Within HSE03, a (11-20) film of Hf2ZnN (around 10 Å in thickness, indices relative to the ordered structure's axes, outermost Zn exchanged for Mn) is found to have a net spin moment of 0.38 μB/atom.
A (010) slab of ScMoB2 (space group Amm2) (d_slab = 6.5 Å) was studied in r²SCAN, where its electron work function equals 3.67 eV.
Within PBEsol+U, a (001) slab of wolframite-type FeVO4 (space group P2/c) (d_slab = 9.5 Å) (remark: not the ground state) is found to have an E_vac − E_VBM of 6.67 eV.
Within WC, Mg3Y3Au2Cu (space group P-62m) (remark: doubtful: it includes the strain energy of another functional's geometry) is found to have an E_f of -0.54 eV per atom.
The neutral V_Ga defect (next to 1 As and 3 P) in Ga6P5As (space group P2) (24-atom cell, μi = μi(pure element)) was studied in r²SCAN, where its E_f equals 4.36 eV.
GaSO3H (space group P-1) was studied in MS2 (remark: doubtful: it includes the strain energy of another functional's geometry), where its E_f equals -1.00 eV per atom.
Within HSE06, Sc2Pd2Sn (space group R-3m) is found to have an average DOS within approximately ±0.2 eV of the Fermi level of 0.140 states/eV per atom.
The (100) surface of La4Cu2O (space group I4/mmm) (9.8 Å film) was studied in r²SCAN, where its average DOS within approximately ±0.2 eV of the Fermi level equals 0.926 states/eV per atom.
The (101) surface of Pt4Pd5Ge4 (space group I4/m) (7.4 Å film) was studied in GGA-PBEsol, where its average DOS within approximately ±0.2 eV of the Fermi level equals 0.461 states/eV per atom.
Within SG4, a neutral Rh vacancy in YRhGa (space group Pnma) (24-atom cell) is found to have an average DOS within approximately ±0.4 eV of the Fermi level of 0.592 states/eV per atom.
MgSO4 (space group I41/amd) was studied in HSE06, where its calculated lowest direct bandgap equals 7.951 eV.
Within HSE06, the Pt_Li defect (site 1 of 3) in Li7TaO6 (space group R3) (1/28 substitution) (remark: doubtful: it includes the strain energy of another functional's geometry) is found to have an energy of substitution of 6.11 eV.
A (001) slab of HfB12 (space group Fm-3m) (d_slab = 7.3 Å) was studied in r²SCAN, where its γ_surf equals 4.01 J m-2.
Within HSE06, a neutral C vacancy in Fe3C (space group P6322) (24-atom cell, C-rich) (remark: doubtful: it includes the strain energy of another functional's geometry) is found to have an E_f of -1.07 eV.
Within MACE-MPA-0 (machine-learned potential), Bi4SnSiO10 (space group Cm) (remark: doubtful: the cell and its end members may not have kept one structure) is found to have an excess enthalpy over a mechanical mixture of Cmc21 Bi2SnO5 and Cmc21 Bi2SiO5 of 5.006 meV/atom.
Within r²SCAN, a (100) slab of In3Ga2As5 (space group C2) (d_slab = 14.0 Å) is found to have a calculated lowest direct bandgap of 1.142 eV.
The In_Hf defect in Hf2S (space group P63/mmc) (1/16 substitution) was studied in r²SCAN, where its lattice constant a equals 3.378 angstrom, its c equals 11.82 angstrom, its average nearest-neighbor distance at the 3-coordinate dopant site equals 2.918 angstrom and its atomic volume change ΔΩ/Ω0 equals 0.522 %.
The neutral V_Cs defect in CsTe2O6 (space group Fd-3m) (36-atom supercell) was studied in r²SCAN, where its average DOS within approximately ±0.4 eV of the Fermi level equals 0.074 states/eV per atom.
The (0001) surface of Pt2NiCu9 (space group P-3m1) (18.8 Å film) was studied in r²SCAN, where its average DOS within approximately ±0.2 eV of the Fermi level equals 0.432 states/eV per atom.
Within AM05, the (110) surface of TaPt2 (space group I4/mmm) (7.2 Å film) is found to have an electron work function of 4.59 eV.
The Cu_Fe defect in V2MoFe (space group P4/mmm) (1/8 substitution) was studied in HSEsol, where its average DOS within approximately ±0.4 eV of the Fermi level equals 0.322 states/eV per atom.
Within HSE06, the (100) surface of GdFe2B2 (space group I4/mmm) (3.6 Å film) (remark: doubtful: it includes the strain energy of another functional's geometry) is found to have a γ_surf of 1.42 J m-2.
Within HISS, a (110) slab of Co2NiCu2 (space group I4mm) (d_slab = 3.5 Å) (remark: doubtful: the run may have ended in a false, metastable or unconverged electronic or spin state) is found to have an electron work function of 4.69 eV.
A (0001) film of Mg4IrCu2 (around 14 Å in thickness, indices relative to the ordered structure's axes, outermost Mg exchanged for Al) was studied in v2-sregTM, where its average DOS within approximately ±0.2 eV of the Fermi level equals 0.460 states/eV per atom.